Computed values

formula & symmetry & system & method & remark & result \\
\hline
clean RuAl(110) slab & - & C atom (bonded to 2 H and 2 C) of intact adsorbed CpH, coverage 1.00 per nm² & RPBE ΔSCF on r²SCAN+rVV10 geometries & not checked against measurements & core-level C 1s binding-energy shift (relative to C bonded to 2 H and 2 C in gaseous CpH, after adding the adsorbate-free surface's work function) -1.92 eV \\
amorphous InGaZnO4 & - & Zn atom (bonded to 4 O; 2.78 Å from the defect) at an O vacancy holding two H (charge +2; as one H on metal and a hydroxyl; the missing O was bonded to 1 In, 1 Ga and 1 Zn; nearest metals Zn at 1.9 Å, Ga at 2.0 Å, In at 2.5 Å, Ga at 2.7 Å and Ga at 3.1 Å) & r²SCAN & such values missed their lab check; a learned potential made the glass & quadrupole coupling C_Q of ⁶⁷Zn -19.3 MHz; field-gradient asymmetry η 0.89 \\
CH2N(CH2)NH2* → CH2NCH2* + NH2* on Ir(111) & - & - & harmonic transition-state theory on rev-vdW-DF2 & this method missed its lab check on barriers & log10 of the forward rate constant in s⁻¹ (200 °C) 3.9; log10 of the forward rate constant in s⁻¹ (300 °C) 5.9; log10 of the forward rate constant in s⁻¹ (400 °C) 7.3; log10 of the backward rate constant in s⁻¹ (300 °C, per site at unit coverages) -0.8 \\
CdPt2Ca2 & No. 71 & r2SCAN structure, axes a < b < c & r²SCAN+SOC + Boltzmann transport with a constant relaxation time & the same calculation in r2SCAN missed its lab check on Hall coefficients for a constant mean free path & ordinary weak-field Hall coefficient at 295 K (negative if electron-like) (field along a) -1.50 ×10⁻¹⁰ m³/C; ordinary weak-field Hall coefficient at 295 K (negative if electron-like) (field along b) -1.70 ×10⁻¹⁰ m³/C; ordinary weak-field Hall coefficient at 295 K (negative if electron-like) (field along c) -2.05 ×10⁻¹⁰ m³/C; ordinary weak-field Hall coefficient at 295 K (negative if electron-like) (averaged over directions) -1.75 ×10⁻¹⁰ m³/C \\
intermediate 1 for Si-N cleavage of Si(NH2)3-N(SiH3)2 (Si3N4 cluster model) by H2SO4 in aqueous solution & - & 3 further explicit waters, etchant at 1 mol/L, its parts already together, associative path; at this point: adduct & B3LYP-D4/C-PCM & - & Si-N distance (bond to the leaving group) 1.734 Å; Si-O distance (new bond) 1.838 Å; angle between the new bond and the bond to the leaving group 92 degrees \\
c-diindium trioxide & - & substitutional As on the In site (AsIn), S6-symmetric In site, charge +2, no free-carrier scattering, 1e20 defects/cm³ & r²SCAN + T-matrix and Boltzmann transport & this method missed its lab check on dopants that give free carriers; the defect's scattering is probably a little low & mean phonon-defect scattering rate (0.5 THz) 0.012 ns⁻¹; mean phonon-defect scattering rate (1 THz) 0.20 ns⁻¹; mean phonon-defect scattering rate (1.5 THz) 1.1 ns⁻¹; mean phonon-defect scattering rate (2 THz) 3.8 ns⁻¹; mean phonon-defect scattering rate (3 THz) 34 ns⁻¹; mean phonon-defect scattering rate (4 THz) 77 ns⁻¹ \\
SiBr3I/NbSi2(10-12) (Si-terminated) & - & - & optB88-vdW//rev-vdW-DF2 & the same calculation in rev-vdW-DF2 missed its lab check & adsorption energy (negative if bound) -0.74 eV; formation energy (against HBr(g), SiH4(g), HI(g) and H2(g)) -3.74 eV \\
ClF3 adsorbate on a bare germanium (100) substrate, p(2×2) buckled-dimer surface & - & coverage 0.78 per nm², reacted: split into Cl (on Ge) and 3 × F (on Ge), 3 Cl-F bonds opened & rev-vdW-DF2//r²SCAN+rVV10 & the same calculation in r2SCAN+rVV10 missed its lab check & reactive adsorption energy from the gas (negative if exothermic) -10.12 eV \\
nickel–ruthenium neutral-atom pair in isolation & - & lowest electronic state found, relative to the separate atoms & scalar-relativistic CCSD(T) & not checked against measurements & interaction energy (0.3 Å apart) 7890.4 eV; interaction energy (0.35 Å apart) 5301.5 eV; interaction energy (0.4 Å apart) 3673.4 eV; interaction energy (0.45 Å apart) 2621.1 eV; interaction energy (0.5 Å apart) 1925.1 eV; interaction energy (0.6 Å apart) 1022.4 eV \\
monoclinic HfO2 & P21/c & Ta on Hf's site, charge +1, no free-carrier scattering, 1e20 defects/cm³, 300 K, relaxation-time approximation & HSE06 (partly with r²SCAN force constants) + T-matrix and Boltzmann transport & the same calculation in r2SCAN missed its lab check on dopants that give free carriers; the defect's scattering is probably a little low; the change in the bonds probably reaches beyond the atoms calculated; the host's anharmonic force constants fit less well than usual & phonon frequency (below which 50% of the heat is carried) 2.3 THz; phonon mean free path (below which 50% of the heat is carried) 41 nm \\
regular O atom (as a self-trapping site) near the interface of amorphous HfO2 on amorphous In3GaZn2O8 & - & 6.2 Å into the amorphous HfO2 from interface 2, at a site bonded to 2 Hf & TASK & one site in one model; shallow levels aren't counted & stable charge across the gap of amorphous In3GaZn2O8 0.00 e \\
wurtzite GaN in which Mg replaces 2.08% of the cations and O replaces 2.08% of the anions & - & stress-free, one quasi-random Ga47MgN47O cell, lowest unconstrained path found for polarization reversal in 48 formula units & HSE06 on r²SCAN+rVV10 geometries & not checked against measurements & switching barrier 107.7 meV per formula unit \\
clean Si(001)-(2×1) surface & - & band of the As-H stretch of AsH2 bonded to Ge (the lower in wavenumber of 2 such; one mode per cell) at the reacting site after the step AsH3(g) → AsH2* + H* (at neighbouring atoms of two dimers in one row (bare Ge and bare Ge)), 2.4 nm² cell & PBEsol & the product may have lower forms & mean length of the stretching bonds 1.541 Å \\
Rh(111) (clean surface) & - & O atom (bonded to 3 Rh of the surface) of reacted RuO4 (split into O3Ru (on Rh) and O (on Rh)), coverage 1.01 per nm² & RPBE ΔSCF on r²SCAN+rVV10 geometries & its lab check passed, but had no case like this; other products may be lower & core-level O 1s binding energy (from the Fermi level, calibrated to one measured line) 529.97 eV \\
the aqueous cleavage of the Sn-O bond of Sn(OH)3-OSn(OH)3 (a cluster model of SnO2) by HF2⁻ with NH4⁺ & - & 3 further explicit waters, etchant at 1 mol/L, its parts already together, a path on which the metal first binds the new group & LC-ωPBE-D3(BJ)/SMD//B3LYP-D4 & this method missed its lab check; the metal has fewer neighbors than in many solids, so may react far more easily than its film; the metal may hold too few waters; ωB97M-V's barriers on metals are below measured ones; forms with a further bridge, which can be much lower, were left out & Gibbs energy barrier at 25 °C (largest rise from the reactants or any minimum reached first) 54.4 kJ/mol; log10 of the Eyring rate per bond in s⁻¹ (25 °C, 1 mol/L of preassociated etchant) 3.3 \\
bare α-Al2O3(0001) & - & surface O atom (bonded to 2 Al, and to Si of the adsorbate; 0.3 Å above the adsorbate-free surface's top heavy atom) beside intact adsorbed SiF4, coverage 0.73 per nm² & r²SCAN ΔSCF on r²SCAN+rVV10 geometries & its lab check passed, but had no case like this; partly dissociated, with a bond stretched by over 18%; a bond of the surface opens & core-level O 1s binding energy (from the vacuum level of the adsorbate-free surface, calibrated to one measured line) 537.64 eV; core-level O 1s binding-energy shift (relative to the substrate's own line) 2.30 eV; initial-state part of the O 1s shift (relative to the substrate's own line) 1.84 eV; final-state (screening) part of the O 1s shift (relative to the substrate's own line) 0.46 eV \\
amorphous In-Ga mixed oxide with a molar In-to-Ga ratio of 1:1 & - & In atom (bonded to 5 O; 2.65 Å from the defect) at an O vacancy holding two H (charge 0; as two H on metals; the missing O was bonded to 1 In and 2 Ga; nearest metals Ga at 1.9 Å, Ga at 2.0 Å, In at 2.2 Å, In at 3.5 Å and Ga at 3.7 Å) & r²SCAN & such values missed their lab check, which had only other elements; a learned potential made the glass; the sign means little, as η is near 1 & quadrupole coupling C_Q of ¹¹⁵In 296 MHz; field-gradient asymmetry η 0.91 \\
hydroxylated anatase TiO2(001) slab with 4.7 terminally bound OH per nm² of surface & - & F atom (bonded to 2 Ti of the surface) of reacted MoF6 (split into F5MoO (with O from the slab, on Ti) and F (on Ti)), coverage 0.78 per nm² & r²SCAN+rVV10 & the real surface's full reconstruction is left out; other products may be lower & shortest bond length F-Ti (to the surface) 1.90 Å; longest bond length F-Ti (to the surface) 2.01 Å; height above the adsorbate-free surface's top heavy atom -1.8 Å \\
Al adatom on Al/Ta-terminated D022 Al3Ta(112) & - & ideal cut & RPBE & not checked against measurements; uses lower magnetic states in which it wasn't relaxed & effective formation energy (against the bulk, stoichiometric crystal at 300 °C) 0.61 eV \\
gaseous MoO2(SiH3)Br & - & - & ωB97X-D3(BJ) & a species has a lower, rearranged form & dipole moment 1.87 D \\
Al(C2H5)2(acetylacetonate) adsorbed on Al/Sc-terminated Al3Sc(111) & - & acac: acetylacetonate & detailed balance with unit sticking on r²SCAN+rVV10//rev-vdW-DF2 & the same calculation in rev-vdW-DF2 missed its lab check on binding energies & log10 of the desorption rate constant in s⁻¹ (200 °C) 3.5; log10 of the desorption rate constant in s⁻¹ (300 °C) 6.4; log10 of the desorption rate constant in s⁻¹ (400 °C) 8.4 \\
gaseous Sn(hmds)2 & - & name: bis(bis(trimethylsilyl)amido)tin & ωB97M-V without VV10//ωB97X-D3(BJ) & not checked against measurements & mean static electronic polarizability 44.0 Å³ \\
amorphous mixed oxide of indium, gallium and zinc in the atomic proportions 5:1:6 & - & Ga atom (bonded to 4 O at 1.79 to 1.89 Å), defect-free, quenched sample 3 & LAK on r²SCAN geometries & such values missed their lab check; a learned potential made the glass & quadrupole coupling C_Q of ⁷¹Ga 31.1 MHz \\
Mo2N & I41/amd & free-standing 0.79 nm thick (001) film, 12 atomic layers, 300 K, current along the more conductive in-plane <100> axis & RPBE on rescaled r²SCAN geometries & not checked against measurements & ballistic conductance per width (Fermi level shifted by -0.2 eV) 8.10 G₀/nm; ballistic conductance per width (Fermi level shifted by -0.1 eV) 7.96 G₀/nm; ballistic conductance per width (Fermi level shifted by +0.1 eV) 7.23 G₀/nm; ballistic conductance per width (Fermi level shifted by +0.2 eV) 7.31 G₀/nm \\